Simulation summary

Within vdW-DF3-opt1, Nb2Ag [I4/mmm, #139] is found to have a cell volume per atom of 17.3 Å3/atom. Within SevenNet-l3i5 (machine-learned potential), RuSbP [Pmn21, #31] is found to have a ΔH_f of -0.42 eV per atom. Ga4Al2PSb5 [R3, #146] was studied in HSE06 hybrid DFT, where its cell volume per atom equals 27.4 Å3/atom. Within HSE06 hybrid DFT, MgPb4SSe4 [I4/m, #87] (-0.5% biaxial strain parallel to (001)) is found to have an average electron effective mass of 0.21 mₑ. Co5Al6 [Immm] (+1.6% uniaxial strain along [100]) was studied in GGA-PBEsol, where its theoretical band gap equals 0.00 eV. RbPb2F5 [I4/mmm, #139] was studied in vdW-DF3-opt2, where its bulk modulus B_0 equals 31 GPa. Ca3SO6 [R-3] (on the lattice of Ca3SeO6) was studied in r2SCAN meta-GGA, where its theoretical lowest direct bandgap equals 4.159 eV. Within r2SCAN meta-GGA, Fr2KAlCl6 [Fm-3m, #225] is found to have a strong optical absorption onset E_onset at 10 μm⁻¹ of 6.723 eV, a reflectivity at 589 nm of 7.082 %, a n at 589 nm of 1.725, a 589 nm extinction coefficient of 0.000, a n at 193 nm of 2.088 and a 193 nm extinction coefficient of 0.102.